cubic YAuAgAl (F-43m), (1 1 0) facet, 9.5 Å thick film by DFT (PBEsol) → surface formation energy 1.06 J/m²